compound; space group; case; theory; result
AlB5N6; Amm2; -; PBE+D3; theoretical energy gap 2.3 eV
ZrAlCSi; R3m; -; PET-OMat-S (machine-learned potential); E_f -0.3 eV atom⁻¹
Mo4SSeTe6; P3m1; +2.25% uniaxial strain along [11-20], other dimensions held; DFT-LDA; theoretical energy gap 0.0 eV
TiWCo6; P4/mmm; -; r²SCAN; average DOS within approximately ±0.2 eV of the Fermi level 0.819 states/eV per atom
mercury zinc selenide (HgZnSe2); P3m1; -1.2% uniaxial strain along [1-100]; Stillinger-Weber (force field); "strain-induced change in total energy 0.821 meV atom⁻¹; uniaxial stress (tension positive) -0.852 GPa"
iron nickel titanium oxide (FeNiTi2O6); R3; -; PET-OMat-S (machine-learned potential); "G_VRH 62.47 GPa; Young's modulus E in the Hill approximation 166.4 GPa; elastic stiffness coefficient c11 289.3 GPa; elastic stiffness coefficient c12 148.1 GPa; elastic stiffness coefficient c13 101.8 GPa; elastic stiffness coefficient c33 226.7 GPa"
MnFeCoNi intermetallic; Pmm2; +1.6% uniaxial strain along [100]; MACE-MPA-0 (machine-learned potential); "strain-induced change in total energy 0.916 meV atom⁻¹; uniaxial stress (tension positive) 1.456 GPa"
Si3GePb2; F222; on the lattice of Si3GeSn2; GGA-PBE; theoretical energy gap 0.0 eV